[GGA-PBEsol] Ba₂SnOS₃ (space group Immm) (remark: doubtful): directional harmonic mean hole mass ⟨1/m_h*⟩⁻¹ = 0.680 m_0
[r²SCAN] NaICl (space group P1): directional harmonic mean hole mass ⟨1/m_h*⟩⁻¹ = 0.979 m_0, Voigt–Reuss–Hill shear modulus = 5.21 GPa, polycrystalline Young's modulus (Hill) = 13.83 GPa, Voigt-Reuss-Hill Poisson ratio ν_VRH = 0.326, longitudinal wave velocity of the polycrystalline aggregate = 2.534 km s⁻¹
[GGA-PBEsol] LiNbIrGa (space group F-43m): directional harmonic mean hole mass ⟨1/m_h*⟩⁻¹ = 0.241 m_0, Voigt–Reuss–Hill shear modulus = 88.56 GPa, polycrystalline Young's modulus (Hill) = 229.3 GPa, stiffness matrix element C11 = 251.4 GPa, stiffness matrix element C12 = 153.1 GPa
[GGA-PBEsol] Rb₂ZnSiTe₄ (space group I4̄2m): directional harmonic mean hole mass ⟨1/m_h*⟩⁻¹ = 0.665 m_0, Voigt–Reuss–Hill shear modulus = 10.65 GPa, polycrystalline Young's modulus (Hill) = 27.05 GPa, stiffness matrix element C11 = 32.44 GPa, stiffness matrix element C12 = 12.88 GPa
[GGA-PBEsol] Al₇P₂As₃Sb₂ (space group R3m): directional harmonic mean hole mass ⟨1/m_h*⟩⁻¹ = 0.272 m_0, Voigt–Reuss–Hill shear modulus = 36.95 GPa, polycrystalline Young's modulus (Hill) = 93.94 GPa, stiffness matrix element C11 = 123.9 GPa, stiffness matrix element C12 = 42.87 GPa
[GGA-PBEsol] MgIn₂S₂Te₂ (space group C2) (remark: doubtful): directional harmonic mean hole mass ⟨1/m_h*⟩⁻¹ = 0.252 m_0
[GGA-PBEsol] SnHgS2 (space group P3m1) (remark: doubtful: it relaxed to a cell whose proportions differ from the given one's by over 8%): directional harmonic mean hole mass ⟨1/m_h*⟩⁻¹ = 0.453 m_0, stiffness matrix element C11 = 78.05 GPa, stiffness matrix element C12 = 23.02 GPa, stiffness matrix element C13 = 4.49 GPa, stiffness matrix element C33 = 14.30 GPa
[r²SCAN] Pb₃SnS₂Se₂ (space group R3̄m) (remark: doubtful): directional harmonic mean hole mass ⟨1/m_h*⟩⁻¹ = 0.109 m_0
[GGA-PBEsol] ScSn2TaO6 (space group Amm2): directional harmonic mean hole mass ⟨1/m_h*⟩⁻¹ = 0.547 m_0, Voigt–Reuss–Hill shear modulus = 43.06 GPa, polycrystalline Young's modulus (Hill) = 114.6 GPa, Voigt-Reuss-Hill Poisson ratio ν_VRH = 0.331, longitudinal wave velocity of the polycrystalline aggregate = 5.001 km s⁻¹
[GGA-PBEsol] Ge₂SnS₂Te (space group P3m1) (remark: doubtful: it relaxed to a cell whose proportions differ from the given one's by over 8%): directional harmonic mean hole mass ⟨1/m_h*⟩⁻¹ = 0.131 m_0, Voigt–Reuss–Hill shear modulus = 25.59 GPa, polycrystalline Young's modulus (Hill) = 64.97 GPa, stiffness matrix element C11 = 104.0 GPa, stiffness matrix element C12 = 25.92 GPa
[MGGAC] Zn₂Si₂SbAs₃ (space group C2): directional harmonic mean hole mass ⟨1/m_h*⟩⁻¹ = 0.245 m_0
[r2SCAN+D3(BJ)] Sn₃SiS₄Te₄ (space group P1): directional harmonic mean hole mass ⟨1/m_h*⟩⁻¹ = 1.490 m_0, highest Γ-point phonon frequency of the simulation cell = 516.0 1/cm, ΔH_mix relative to SiSTe (P21/c) and SnSTe (P21/c) = -0.251 meV/atom
[r²SCAN] MgCdZn₂S₄ (space group I4̄2m): directional harmonic mean hole mass ⟨1/m_h*⟩⁻¹ = 0.487 m_0
[GGA-PBEsol] CaIn2Te4 (space group I-4): directional harmonic mean hole mass ⟨1/m_h*⟩⁻¹ = 1.017 m_0, Voigt–Reuss–Hill shear modulus = 6.05 GPa, polycrystalline Young's modulus (Hill) = 16.23 GPa, stiffness matrix element C11 = 52.07 GPa, stiffness matrix element C12 = 16.67 GPa
[GGA-PBEsol] BeZn₅S₃Te₃ (space group P3m1) (remark: doubtful: the gap is so narrow that the bands may be inverted): directional harmonic mean hole mass ⟨1/m_h*⟩⁻¹ = 0.268 m_0
[GGA-PBEsol] CsK₂Cu₃As₂ (space group R3̄m): directional harmonic mean hole mass ⟨1/m_h*⟩⁻¹ = 0.605 m_0, Voigt–Reuss–Hill shear modulus = 14.88 GPa, polycrystalline Young's modulus (Hill) = 37.61 GPa, stiffness matrix element C11 = 44.44 GPa, stiffness matrix element C12 = 14.12 GPa, stiffness matrix element C13 = 19.74 GPa